Simulation summary

zinc-blende ZnS | MPB, on r2SCAN with the gap of HSE06 | smallest distance between the centers of two waveguides for 1550 nm light 1897 nm